Computed values

Calculations on an O atom (bonded to 3 Ga; 3.36 Å from the defect) at interstitial H (charge -1; as a hydroxyl; nearest metals Ga at 2.4 Å, Ga at 2.5 Å, Ga at 2.6 Å, Ga at 2.6 Å and Ga at 2.9 Å) in Ga2O3 in the amorphous phase with LAK on r2SCAN geometries (remark: such values missed their lab check; a learned potential made the glass; metals trap two of the electrons; includes a lasting rearrangement of the glass) yield a nuclear quadrupole coupling constant C_Q of ¹⁷O of 4.39 MHz.

With PBEsol on HSE06 geometries, we obtain for a Ga dopant on an Al site next to a Mg dopant on an Al site in α-aluminium oxide (charge +2, spin 3/2, about C1 symmetry, nucleus: Mg with 6 O at 1.89 to 2.22 Å, part of the defect, 3.25 Å from the atom with the most spin) (remark: the isotropic part lacks core polarization) an isotropic hyperfine constant a(²⁵Mg) of -0.12 MHz and an axial component b of the ²⁵Mg hyperfine tensor (A_∥ = A_iso + 2b) of -0.06 MHz.

Calculations on the recoil ejection of H from the surface of Si(100)-(2×1), with one H on each dimer atom, then modified (added HCl: 5.1 per nm²) (kick along the outward normal to the H atom, which has 1 H-Si bond to the surface and lies 1.55 Å below the highest atom, 1.18 nm² cell at 0 K) with HSE06 on r2SCAN geometries (remark: the same calculation in r2SCAN missed its lab check on differences between elements' cohesive energies) yield an unrelaxed removal energy of neutral H (all atoms fixed) of 3.78 eV.

With r2SCAN, we obtain for interstitial H in amorphous In-Ga-Sn oxide (In:Ga:Sn = 4:1:1) (charge -1, with H bonded to In at 1.85 Å, In at 1.98 Å, and 2.57 Å from the nearest O) (remark: a learned potential made the glass; this method's wavenumbers just missed their lab check) a frequency of the highest harmonic H mode of 1410 cm^-1 and a H Bader charge of -0.44 e.

Calculations on the reaction In(N2H4)2* + 3 F* → In vacancy + InF3(N2H4)2(g) at a top In atom (originally bonded to 6 F) on InF3(01-12) (1.17 nm² cell) with rev-vdW-DF2//r2SCAN+rVV10 (remark: not checked against measurements; a state may be metastable) yield an energy change on desorption of the etch product of 4.52 eV.

Calculations on Rh(cod)Cp adsorbed on Rh(211) precovered with 11.2 H per nm² (1.78 nm² cell, cod: 1,5-cyclooctadiene) with rev-vdW-DF2 yield a net Bader charge of the adsorbate of 0.29 e, a work function change upon adsorption, ΔΦ of -1.33 eV and an upper end of the adsorbate's harmonic vibrational spectrum of 3115 cm^-1.

With harmonic transition-state theory on optB88-vdW//rev-vdW-DF2, we obtain for the HCHO* → HCO* + H* step on ruthenium(0001) carrying 1.9 preadsorbed 1,3-cyclohexadiene (chd) molecules per nm² (1.59 nm² cell, chd: 1,3-cyclohexadiene) (remark: the same calculation in rev-vdW-DF2 missed its lab check on clean surfaces' barriers) a log10 k_fwd (s⁻¹) at 200 °C of 13.0, a log10 k_fwd (s⁻¹) at 300 °C of 13.0 and a log10 k_fwd (s⁻¹) at 400 °C of 13.1.

Calculations on Ar trapped at a vacancy of Al in AuAl2 (Fm-3m) (Ar next to 4 Au and 6 Al) with PBEsol on rescaled r2SCAN geometries (remark: not checked against measurements) yield a binding energy E_b between the vacancy and the Ar interstitial (zero-point vibrations omitted, positive if binding is favourable) of 2.46 eV and an Ar–vacancy binding energy (relative to interstitial Ar, positive for attraction, with r2SCAN ZPE correction) of 2.47 eV.